Simulation summary

a-Si<sub>2</sub>N<sub>2</sub>O surface with 1.7 NH<sub>2</sub> nm⁻², 3.4 OH nm⁻² and 3.4 NH nm⁻², reaction BuSH → SBu* + H* (by S-H scission, opening one of the surface's Si-N bonds; BuSH = butanethiol), 1.18 nm² cell, gas at 10 Pa
functional: transition-state theory on HSE06-D3(BJ)//r²SCAN+rVV10
remark: r2SCAN+rVV10 missed its lab check on sticking probabilities; its edge-sharing tetrahedra may be unusually reactive; one patch of a glass that a learned potential made; the product can fall back, so it assumes a further step that takes 1 s; the slab has a lower form; with estimated vibrations
log10 of the net rate per site in s⁻¹, ignoring competing reactions (150 °C): -11.5
log10 of the net rate per site in s⁻¹, ignoring competing reactions (250 °C): -9.5
log10 of the net rate per site in s⁻¹, ignoring competing reactions (350 °C): -8.4
log10 of the net rate per site in s⁻¹, ignoring competing reactions (450 °C): -8.9

InGaZnO<sub>4</sub> (amorphous, low density, 5.24 g/cm³), Ga atom (neighbours O at 1.79, 1.82 and 1.82 Å; nearest metal Ga at 3.27 Å; 1.83 Å from the defect) at an O vacancy (charge +1; the missing O was bonded to 2 Ga and 1 Zn; nearest metals Ga at 1.7 Å, Ga at 1.8 Å, Zn at 3.3 Å, Ga at 3.9 Å and In at 3.9 Å)
functional: HSE06 on r²SCAN geometries
remark: a learned potential made the glass; this form is never the stable one in HSE06
net s spin on the atom (in its PAW sphere): 0.017 electrons
net p spin on the atom (in its PAW sphere): 0.035 electrons
net d spin on the atom (in its PAW sphere): 0.012 electrons

hydroxylated (-111) face of monoclinic-phase ZrO<sub>2</sub> bearing 4.5 bridging OH groups per square nanometer, C atom (in C2H5S; bonded to 2 H, C and S) of reacted EtSH (split into C2H5S (on Zr) and H (on O)), coverage 0.75 per nm²
functional: r²SCAN on r²SCAN+rVV10 geometries
remark: other products may be lower
Bader charge of C (ground state): -0.03 e
Bader charge of C (with the core hole, counting its charge): -1.07 e
adsorbate's gain of Bader electrons with the core hole (which overstates the charge transfer): 0.21

a-InGaZnO (In:Ga:Zn = 3:1:1), O atom (bonded to 2 In, 1 Ga and 1 Zn; 3.69 Å from the defect) at interstitial H (charge -1; as a hydroxyl; nearest metals Zn at 2.3 Å, Zn at 2.4 Å, Ga at 2.5 Å, Ga at 2.6 Å and In at 2.6 Å)
functional: r2SCAN
remark: not checked against measurements; a learned potential made the glass; it may ionize in a larger cell; metals trap two of the electrons, and in HSE06 such forms are almost never as stable as charge +1; without the cell's charged background, about 0.2 eV higher per unit of positive charge; with the core hole its sign may differ
initial-state O 1s binding-energy shift (relative to its element's mean in the defect-free film): 0.54 eV
initial-state O 1s binding-energy shift (relative to the same atom without the defect): 0.02 eV

reaction RuCl₂(CO)₃* + O* → RuCl₂(CO)₂* + CO₂* on the Ru(0001) surface
functional: optB88-vdW//rev-vdW-DF2
remark: this method puts whole depositions too far uphill
reaction energy (each species adsorbed separately): 0.82 eV

gas-phase reaction B(NEt2)3 + H2S → B(NEt2)2(SH) + HNEt2
functional: CCSD(T)//PBE0-D3(BJ)
remark: not checked against measurements
reaction enthalpy at 298 K: 20.6 kJ/mol

PF<sub>2</sub>O* → PFO* + F* on Rh(211)
functional: RPBE//rev-vdW-DF2
remark: not checked against measurements
reaction energy (each species adsorbed separately): -0.01 eV

NH<sub>2</sub> on the OH/H-terminated Si<sub>0.5</sub>Ge<sub>0.5</sub>(100) surface (OH on each dimer's Si, H on its Ge, on alternate sides of the row), coverage 0.82 per nm², reacted: NH3 (with H from the surface, unbound)
functional: HSE06-D3//r²SCAN+rVV10
remark: not checked against measurements; one random arrangement of the alloy; other products may be lower
reactive adsorption energy from the gas (negative if exothermic): -2.41 eV

a-InGaZnO (In:Ga:Zn = 10:1:1), O atom (bonded to 3 In and 1 Zn at 2.01 to 2.36 Å), defect-free, quenched sample 1
functional: r2SCAN
remark: such values missed their lab check; a learned potential made the glass
quadrupole coupling C_Q of ¹⁷O: -2.70 MHz
field-gradient asymmetry η: 0.41

an isolated pair of neutral As and Lu atoms, lowest electronic state found, classical scattering by the repulsive part of the potential, by centre-of-mass energy
functional: scalar-relativistic r²SCAN
remark: not checked against measurements
momentum-transfer cross section (at 100 eV): 4.63 Å²
momentum-transfer cross section (at 300 eV): 2.96 Å²
momentum-transfer cross section (at 1000 eV): 1.67 Å²
momentum-transfer cross section (at 3000 eV): 0.936 Å²

CaTiO<sub>3</sub> in the perovskite structure with 1 La and 1 Al substituting for Ca and Ti, respectively, per 8 f.u., one quasi-random cell, stress-free, space group P1, pseudocubic axes a ≤ b ≤ c, single domain at 0 K and fixed strain
functional: PBEsol
remark: the same calculation in r2SCAN+rVV10 missed its lab check; a very soft mode makes the permittivity uncertain along one axis; functionals disagree over twofold along one direction; the cell is polar, so this may be a frozen ferroelectric's response; r2SCAN+rVV10 overestimates undoped CaTiO3's permittivity
mean static permittivity: 277
static permittivity along a: 220
static permittivity along b: 464
static permittivity along c: 147

polar Pca2₁ HfO<sub>2</sub> with cation-site fractions of 3.12% Al and 3.12% Nb, stress-free, one quasi-random Hf30AlNbO64 cell, uniform polarization reversal with oxygen crossing the cation planes, through Pbcm
functional: PBEsol
remark: not checked against measurements
switching barrier: 161.3 meV per formula unit
energy of the reversed state relative to the start, with the dopants left in place: -1.7 meV per formula unit
spontaneous polarization (half the charge switched along c): 70.3 μC/cm²

the intermediate in the aqueous cleavage of the Si-C bond of Si(OH)F2-CH3 (a cluster model of a low-k organosilicate) by OH⁻, 3 further explicit waters, etchant at 1 mol/L, associative path; at this point: adduct
functional: ωB97M-V/SMD//B3LYP-D4
Si-C Wiberg bond order (bond to the leaving group): 0.76
intrinsic atomic orbital charge on the central Si: 1.86 e
intrinsic atomic orbital charge on the leaving C: -0.94 e

substitutional N on the O site in amorphous Ga-Zn-O (Ga:Zn = 1:5), charge -1, as a nitride ion, with N bonded to Ga at 1.86 Å, Zn at 1.91 Å, Zn at 1.93 Å, Zn at 1.94 Å
functional: r2SCAN
remark: a learned potential made the glass
highest harmonic wavenumber of the defect's atoms, with the host held: 687 cm-1
Bader charge of that N: -1.55 e

amorphous gallium-zinc oxide (1:2 Ga:Zn), O atom (bonded to 3 Zn; to 1 Ga and 2 Zn without the defect; 2.63 Å from the defect) at an O vacancy (charge 0; the missing O was bonded to 2 Ga and 2 Zn; nearest metals Ga at 1.6 Å, Ga at 1.7 Å, Zn at 2.6 Å, Zn at 2.8 Å and Zn at 3.3 Å)
functional: r2SCAN
remark: not checked against measurements; a learned potential made the glass; includes a lasting rearrangement of the glass; with the core hole its sign may differ
initial-state O 1s binding-energy shift (relative to its element's mean in the defect-free film): -0.72 eV
initial-state O 1s binding-energy shift (relative to the same atom without the defect): -0.04 eV

clean NiAl(110), surface Al atom (bonded to 6 Ni and 4 Al, and to F of the adsorbate; 0.1 Å above the adsorbate-free surface's top heavy atom) beside intact adsorbed TiF4, coverage 1.08 per nm²
functional: PBEsol ΔSCF on r²SCAN+rVV10 geometries
remark: its lab check passed, but had no case like this; its calibration, in a metal, may not carry over
core-level Al 2p3/2 binding energy (from the Fermi level, calibrated to one measured line): 73.00 eV

zinc- and niobium-codoped wurtzite GaN, with 16.7% and 8.33% of cation sites occupied, respectively, stress-free, one quasi-random Ga36Zn8Nb4N48 cell, single domain
functional: r²SCAN+rVV10
remark: this method missed its lab check
piezoelectric constant d33: 3.8 pm/V
piezoelectric constant d31: -1.7 pm/V
piezoelectric constant d15: -3.1 pm/V
piezoelectric constant d33,f of a clamped film (along c): 2.71 pm/V

AlAs (aluminum arsenide), W<sub>Al</sub> center
functional: r²SCAN with HSE06 band edges
zero phonon line (hole capture at charge 0): 1.48 eV
relaxation energy (hole capture at charge 0): 0.20 eV
mean phonon energy (hole capture at charge 0): 33 meV
lower bound on the Huang Rhys factor (hole capture at charge 0): 6.1
classical barrier to nonradiative capture (hole capture at charge 0): 2.04 eV
emission width at 300 K (hole capture at charge 0): 0.26 eV

β-Si<sub>3</sub>N<sub>4</sub>(0001) functionalized with NH<sub>2</sub> at 6.0/nm² and NH at 6.0/nm², band of the C-C stretch of CH bonded to two C and Hf (mixed with the bend of CH bonded to two C and Hf; the 2nd highest in wavenumber of 3 such; 6 modes per cell) at the reacting site after the step N-H* + Hf(MeCp)2Me(OMe) → N-Hf(MeCp)2(OMe)* + CH4, 1.5 nm² cell
functional: rev-vdW-DF2
remark: such values missed their lab check in r2SCAN+rVV10; the product may have lower forms
harmonic wavenumber (intensity-weighted mean): 1376 cm-1

a-SiOCN containing 11 at.% H (Si<sub>40</sub>O<sub>40</sub>N<sub>18</sub>C<sub>10</sub>H<sub>14</sub> cell), reaction Si-N + H2O → Si-OH + H-N of one molecule with one Si-N bond, at one 1.73 Å bond picked as typical, with the attacked Si bonded to 2 O, 1 N and 1 C, and the leaving N to 3 Si at angles of 116° and 118° to the bond
functional: r²SCAN+rVV10
remark: the glass is a bond-switching model; the attacked bond doesn't fully break
zero-point correction to the reaction energy (from the free gas and the empty glass): 0.15 eV

the reaction Al(CH2CHCH2)(C2H5)2* → Al(C2H5)2* + CH2CHCH2* on Al/Co-terminated CoAl(110)
functional: RPBE//rev-vdW-DF2
remark: the saddle has no imaginary mode on a rigid slab
energy of the transition state relative to the gas-phase reactant: -1.07 eV

InSb (indium antimonide), O<sub>i</sub> center
functional: DD-RSH-CAM
remark: a further charge may be stable; a lower state may be missing; this method missed its lab check
only stable charge: 0.00 e

wurtzite GaN (P63mc), O on N's site next to a vacancy of Ga, charge 0, spin 1, about Cs symmetry, nucleus: Ga with 4 N at 1.87 to 1.99 Å, 3.3 Å from the atom with the most spin, mean of 2 alike
functional: DD-PBE0 on HSE06 geometries
remark: the ground state is unsure
quadrupole coupling eQVzz/h of ⁶⁹Ga: -23.6 MHz
net spin on the atom (in its Voronoi cell): -0.002 electrons

amorphous MoO<sub>3</sub> with 4.1 OH/nm² (model of the native oxide on Mo), HfCl4 adsorbed on a full inhibitor layer of (dimethylamino)trimethylsilane (bound by SiMe3(NMe2) + H* → SiC3H9* + C2H7N; 2.7 per nm²), less one molecule per cell,, 1.46 nm² cell, gas at 10 Pa
functional: transition-state theory on ωB97M-V//r²SCAN+rVV10
remark: not checked against measurements; one patch of a glass that a learned potential made; with estimated vibrations
log10 of the equilibrium fractional coverage by the intact molecule, ignoring reactions (250 °C): -1.5